First-principles data

trigonal ZrCuSn in P31m, no. 157, neutral antisite tin on the zirconium sublattice, 27-atom host supercell, chemical potentials taken from the elemental phases
functional: r2SCAN+SOC
remark: doubtful: it includes the strain energy of another functional's geometry
defect formation energy: 2.0 eV

monoclinic Sn6Ge7Si3 in Pm, no. 6, neutral antisite tin on the germanium sublattice (site 2 of 7), 32-atom host supercell, chemical potentials taken from the elemental phases
functional: HSE
remark: doubtful: it includes the strain energy of another functional's geometry
defect formation energy: -0.1 eV

orthorhombic RbHg2InTe4 in I222, no. 23, neutral interstitial indium, 32-atom host supercell, chemical potentials taken from the elemental phases
functional: HSE
remark: doubtful: it includes the strain energy of another functional's geometry
defect formation energy: 0.9 eV

cubic antiperovskite Na3TeH, neutral copper at an interstitial site, 40-atom host supercell, chemical potentials taken from the elemental phases
functional: r²SCAN
remark: doubtful
defect formation energy: 3.2 eV

monoclinic BeZnTe2 in Cm, no. 8, neutral zinc monovacancy (site 1 of 2), 32-atom host supercell, chemical potentials taken from the elemental phases
functional: TM
remark: doubtful: it includes the strain energy of another functional's geometry
defect formation energy: 2.2 eV

Mn3TeO8 in P2, neutral O vacancy (site 1 of 4), 24-atom cell, from the pure elements
functional: r2SCAN+rVV10
remark: doubtful: it includes the strain energy of another functional's geometry
defect formation energy: 3.0 eV

hexagonal Ga3AlSe4 in P63mc, no. 186, neutral selenium monovacancy (site 4 of 4), 48-atom host supercell, chemical potentials taken from the elemental phases
functional: PET-OMAD-S+D3(BJ) (machine-learned potential)
defect formation energy: 2.7 eV

monoclinic MnPdO4 in P21/c, no. 14, neutral oxygen monovacancy (next to 2 Mn and 1 Pd), 36-atom host supercell, chemical potentials taken from the elemental phases
functional: HSE
remark: doubtful: it includes the strain energy of another functional's geometry
defect formation energy: 1.4 eV

tetragonal SrBeAsH in P4/nmm, no. 129, neutral strontium monovacancy, 32-atom host supercell, chemical potentials taken from the elemental phases
functional: BEEF-vdW
remark: doubtful: it includes the strain energy of another functional's geometry
defect formation energy: 4.8 eV

SrPbTeO6 in P312, neutral Sr interstitial, 27-atom cell, from the pure elements
functional: rev-vdW-DF2
remark: doubtful: it includes the strain energy of another functional's geometry
defect formation energy: -3.2 eV

tetragonal Hf2PdNi3Al2 in P-4m2, no. 115, neutral antisite palladium on the nickel sublattice (site 1 of 3), 32-atom host supercell, chemical potentials taken from the elemental phases
functional: LDA
remark: doubtful: it includes the strain energy of another functional's geometry
defect formation energy: -0.3 eV

Mo9NiSi6 in C2, neutral Si vacancy (next to 9 Mo and 1 Ni), 32-atom cell, from the pure elements
functional: SOGGA11
remark: doubtful: it includes the strain energy of another functional's geometry
defect formation energy: 2.3 eV

PbBiO2F in P21/m, neutral O vacancy (next to 1 Bi and 3 Pb), 30-atom cell, from the pure elements
functional: GGA-PBEsol
defect formation energy: 3.6 eV

rhombohedral Ba2La2CoTe2O12 in R-3, no. 148, neutral antisite cobalt on the lanthanum sublattice, 38-atom host supercell, chemical potentials taken from the elemental phases
functional: r2SCAN+rVV10
remark: doubtful: it includes the strain energy of another functional's geometry
defect formation energy: 9.5 eV

rhombohedral Zr4C2NO in R-3m, no. 166, neutral oxygen monovacancy, 32-atom host supercell, chemical potentials taken from the elemental phases
functional: GGA-PBEsol
defect formation energy: 4.8 eV

rhombohedral yttrium orthoaluminate (YAlO3) in R-3c, no. 167, neutral antisite aluminum on the yttrium sublattice, 40-atom host supercell, chemical potentials taken from the elemental phases
functional: r²SCAN
defect formation energy: 3.6 eV

trigonal SnGe2STe2 in P3m1, no. 156, neutral tin monovacancy, 24-atom host supercell, chemical potentials taken from the elemental phases
functional: HSE
remark: doubtful: it includes the strain energy of another functional's geometry
defect formation energy: 0.9 eV

monoclinic KLaGeS4 in P21, no. 4, neutral germanium monovacancy, 28-atom host supercell, chemical potentials taken from the elemental phases
functional: GGA-PBEsol
defect formation energy: 3.4 eV

Al5P4Sb in Cm, neutral Al vacancy (site 3 of 5), 50-atom cell, from the pure elements
functional: mBEEF
remark: doubtful: it includes the strain energy of another functional's geometry
defect formation energy: 3.7 eV

hexagonal Ta5Si3N in P63/mcm, no. 193, neutral silicon monovacancy, 36-atom host supercell, chemical potentials taken from the elemental phases
functional: PET-OMAD-S (machine-learned potential)
defect formation energy: 2.5 eV

rhombohedral HfZr5NbN7 in R3m, no. 160, neutral zirconium monovacancy (site 5 of 5), 42-atom host supercell, chemical potentials taken from the elemental phases
functional: PET-OMAD-S (machine-learned potential)
defect formation energy: 3.3 eV

Mo7RuN8 in P3m1, neutral H interstitial, 32-atom cell, from the pure elements
functional: PET-OMat-S (machine-learned potential)
defect formation energy: 1.9 eV

orthorhombic CaAgBi in Cmc21, no. 36, neutral silver monovacancy, 24-atom host supercell, chemical potentials taken from the elemental phases
functional: r2SCAN+SOC
remark: doubtful: it includes the strain energy of another functional's geometry
defect formation energy: -0.2 eV

Cs4FeO3 in P-1, neutral O interstitial, 32-atom cell, from the pure elements
functional: r2SCAN+rVV10
remark: doubtful: it includes the strain energy of another functional's geometry
defect formation energy: -3.1 eV